First-principles data

Task: estimate the r2SCAN ΔSCF on r2SCAN+rVV10 geometries result for a C atom (in C4H13HfN2O; bonded to 3 H and N; one of 4 alike) of the adsorbed product of the step O-Hf(NMe2)3* + H2O → O-Hf(NMe2)2(OH)* + HNMe2 (earlier: Hf(NMe2)4 binds at O-H and loses NMe2 as HNMe2) on hydroxylated h-La2O3(0001) with 10.0 OH nm⁻² (areal coverage of 0.83 per square nanometer) (remark: not checked against measurements; one of several forms of this termination; the surface is metastable, as it has a lower form; the product may have lower forms; a little less sure, as it converged slowly).
Answer: C 1s binding-energy shift relative to gas-phase Hf(NMe2)4 (C bonded to 3 H and N), averaged over 8 atoms of this kind -1.95 eV and screening contribution to the C 1s CLS relative to gas-phase TDMAHf (C bonded to 3 H and N, averaged over 8 such atoms) -0.92 eV